4H-SiC (P63mc), N on C's site next to Ti on Si's site, 4H polytype, charge 0, spin 1/2, on the hexagonal site of C and the quasi-cubic site of Si, about Cs symmetry, nucleus: Si with 4 C at 1.85 to 1.91 Å, 3.22 Å from the atom with the most spin by PBEsol on HSE06 geometries (remark: the isotropic part lacks core polarization) → A_iso(²⁹Si) -35.8 MHz, axial spin-dipolar term b of the ²⁹Si A-tensor (A∥ = a_iso + 2b) -1.45 MHz
diamond cubic Si (Fd-3m), Ag on Si's site, charge +1, spin 1, about Cs symmetry, nucleus: Si with 4 Si at 2.35 to 2.36 Å, 5.84 Å from the atom with the most spin, mean of 4 alike by r2SCAN on HSE06 geometries (remark: the ground state is unsure; the isotropic part lacks core polarization) → A_iso(²⁹Si) -4.27 MHz, axial spin-dipolar term b of the ²⁹Si A-tensor (A∥ = a_iso + 2b) -1.13 MHz